Calculated properties

titanium niobium nitride (TiNbN2) (space group Pmma) was studied in PET-OMat-S (machine-learned potential), where its bulk modulus equals 282 GPa. Within PET-OMat-S (machine-learned potential), TaPt (space group Pmma) is found to have a bulk modulus of 233 GPa. Within r²SCAN, MgO (space group Fm-3m) is found to have a bulk modulus of 171 GPa. In experiments on MgO (Fm-3m), the bulk modulus is 162.8 GPa (298 K, isothermal). Within MACE-MPA-0 (machine-learned potential), Al5As4Ga2Sb3 (space group R3m) is found to have a bulk modulus of 61 GPa. Within GGA-PBEsol, intermetallic WAg2Cu (space group I4/mmm) is found to have a bulk modulus of 184 GPa. intermetallic MnPd2Pt (space group P4/mmm) was studied in GGA-PBEsol, where its bulk modulus equals 203 GPa. ordered Mo0.25W0.75Se3 (space group R-3) was studied in GGA-PBEsol, where its bulk modulus equals 91 GPa. ordered K0.5Li0.5AlSi (space group P4mm) was studied in MACE-MPA-0 (machine-learned potential), where its bulk modulus equals 23 GPa. Within HSE, intermetallic PtZn3 (space group P6_3/mmc) is found to have a bulk modulus of 132 GPa. AgCuGa2Se4 (space group I-42m) was studied in PET-OMAD-S (machine-learned potential), where its bulk modulus equals 62 GPa. Within HSE, intermetallic TiRh2Zn (space group Pmmm) is found to have a bulk modulus of 203 GPa. Within GGA-PBEsol, intermetallic Ti4RhAu7 (space group C2/m) is found to have a bulk modulus of 170 GPa. Within GGA-PBEsol, ordered Mg0.2Cd0.4Hg0.4Se (space group R3m) is found to have a bulk modulus of 51 GPa. intermetallic Pd2CuSn4 (space group R-3m) was studied in HSE, where its bulk modulus equals 89 GPa. ZrRhCo4 (space group F-43m) was studied in MACE-MPA-0 (machine-learned potential), where its bulk modulus equals 184 GPa. ordered Zr0.5Ti0.5Ta5 (space group C2/m) was studied in EAM (force field), where its bulk modulus equals 177 GPa.